DFT results

Task: estimate the rVV10 result for bismuth arsenide (BiAs) in R3m, No. 160.
Answer: lowest optical-branch frequency at the BZ center (negative for an imaginary mode) 105.1 cm⁻¹